Computed values

RPBE//rev-vdW-DF2 predicts that CH3 adsorbate on Ni2Al3(10-11), Al-terminated (remark: the same calculation in rev-vdW-DF2 missed its lab check) has an adsorption energy (negative if bound) of -2.27 eV and a formation energy (against CH4(g) and H2(g)) of 0.11 eV.
RPBE//rev-vdW-DF2 predicts that the reaction MoO2(acac)2* → MoO2(CH3C(O)CC(CH3)O)(acac)* + H* on Mo(110) precovered with 4.6 O per nm² (1.75 nm² cell, acac: acetylacetonate) has an activation barrier from the adsorbed reactant of 0.70 eV, an energy of the transition state relative to the gas-phase reactant of -1.31 eV and an energy of the transition state less that on the clean surface, both relative to the gas of 0.73 eV.
RPBE ΔSCF on r2SCAN+rVV10 geometries gives a surface Co atom (bonded to H and 9 Co, and to O of the adsorbate; 0.1 Å above the adsorbate-free surface's top heavy atom) beside the adsorbed product of the step H2O → OH* + H* (H2O dissociates at a bond to H) on bare Co(0001) (coverage 1.19 per nm²) (remark: its calibration, in a metal, may not carry over; the product may have lower forms; about the mean of a spin-split line) a core-level Co 2p3/2 binding energy (from the Fermi level, calibrated to one measured line) of 778.13 eV.
ωB97M-V/C-PCM//B3LYP-D4 predicts that the oxidative reaction of the HO2⁻ ion with the Ge–Ge linkage of Ge(OH)F2–GeH3 (a molecular model of germanium) in aqueous medium (3 further explicit waters, etchant at 1 mol/L, multistep oxidation) (remark: this method missed its lab check) has a Gibbs energy of the reactant complex relative to the separated reactants (25 °C) of -24.1 kJ/mol, a Gibbs energy of the first transition state relative to the separated reactants (Ge-O forms and Ge-Ge breaks, 25 °C) of 24.5 kJ/mol, a Gibbs energy of the intermediate relative to the separated reactants (with the bond broken and nothing in its place, 25 °C) of -56.3 kJ/mol and a Gibbs energy of the product complex relative to the separated reactants (25 °C) of -438.8 kJ/mol.
r2SCAN-D4//ωB97X-D3(BJ) predicts that the reactant complex of the gas-phase oxidative addition CuI + H2O → CuH(OH)I (singlet) (remark: not checked against measurements) has an enthalpy at 298 K relative to the separated reactants of -111.6 kJ/mol.
a mean-field microkinetic model on RPBE//rev-vdW-DF2 (worse than guessing on published processes) predicts that thermal ALD of ZrAl3 on Al-terminated D023-ZrAl3(110) from ZrCpCl3, then Al(CH3CH(CH2)CH3)3 (doses: 10 Pa for 2 s then 100 Pa for 10 s, with 5 s purges) (remark: this model missed its lab check; the model has no sink for the precursor's carbon, so any that stays limits growth; no growth of ZrAl3, with solid C favoured; that may be false, as this functional puts deposition too far uphill; the co-reactant alone keeps depositing its own metal; not yet steady) has a net Al growth per cycle (400 °C) of 0.27 atoms/nm² and a net Zr growth per cycle (400 °C) of 0.00 atoms/nm².
HSE06 at r2SCAN's lattice predicts that an O–O defect pair (O_{i}–O_{i}) in ferroelectric orthorhombic hafnium dioxide (charge +2, at a 3-fold site of O, C1 symmetry) has a bond length O-O (the 3rd shortest at the defect) of 1.439 Å, a bond length O-O (the 2nd shortest at the defect) of 1.433 Å and a bond length O-O (the shortest at the defect) of 1.430 Å.
optB88-vdW//rev-vdW-DF2 gives Co(CO)4 adsorbed on the mixed cobalt/silicon-terminated (100) face of CoSi already covered with 6.8 chlorine atoms per square nanometer (1.17 nm² cell) (remark: the same calculation in rev-vdW-DF2 missed its lab check on clean surfaces; the surface itself rearranges; the layer rearranges into a higher form than its reference, and a lower one may exist; a pose with a barely broken bond is lower; an adsorbed state may be short-lived; it may split as it lands) an adsorption energy (negative if bound) of -1.43 eV.